Simulation summary

Within r²SCAN, orthorhombic ZrV3B4 in Pmm2 is found to have a ΔEf of -0.8 eV per atom.
tetragonal Hf2FeIr in P4/mmm was studied in r²SCAN, where its ΔEf equals -0.6 eV per atom.
Within r2SCAN+rVV10, LaAuS2 in P21/m is found to have a ΔEf of -1.5 eV per atom.
tetragonal Zr2FePdBi2 in I-42d was studied in r²SCAN, where its ΔEf equals -0.4 eV per atom.
La4Pt9Al24 in P-1 was studied in r²SCAN, where its ΔEf equals -1.0 eV per atom.
Within r²SCAN, tetragonal Zr3NbCu2 in P4/mmm is found to have a ΔEf of 0.0 eV per atom.
rhombohedral LiAgMn2Br6 in R3 was studied in r2SCAN+U+rVV10, where its ΔEf equals -1.2 eV per atom.
trigonal SrPdRhO6 in P312 was studied in r²SCAN, where its ΔEf equals -1.2 eV per atom.
tetragonal CuNiFeF6 in P42nm was studied in r2SCAN+U, where its ΔEf equals -2.2 eV per atom.
Within r²SCAN, tetragonal Mg2Ni2AgZn5 in P4/mbm is found to have a ΔEf of -0.2 eV per atom.
Within r2SCAN+rVV10, rhombohedral BiAuIn4Se8 in R3m is found to have a ΔEf of -0.5 eV per atom.
Within r2SCAN+rVV10, trigonal FrTl3Br8 in P-3m1 is found to have a ΔEf of -0.8 eV per atom.